Compound, System, Method, Remark, Electron Schottky barrier height with polarization pointing away from the interface [eV], Electron barrier height for polarization directed toward the interface [eV], Schottky barrier for holes Φ_Bp (P away from the contact) [eV], Hole SBH at the interface on the head side of the polarization vector [eV]
MFM capacitor of o-phase (Pca21) Hf₀.₅Zr₀.₅O₂ (001) with its ZrN(001) top and bottom electrodes shorted, "8-cation-layer ordered-alloy film, NaCl-type ZrN coherently strained to it, single domain, atomically abrupt interfaces, cubic fluorite as the polarization reference", HSE06 band edges on the r²SCAN+rVV10 line-up, this method missed its lab check, 1.56, 1.56, 4.21, 4.21